Simulation summary

| compound | symmetry | functional | E<sub>form</sub> [eV/atom] |
|---|---|---|---|
| Au<sub>2</sub>Sn<sub>3</sub>Pb | P4<sub>2</sub>/mcm | PET-OMat-S (machine-learned potential) | -0.1 |
| CeAu₂Si₂ | I4/mmm, no. 139 | PBEsol | -0.6 |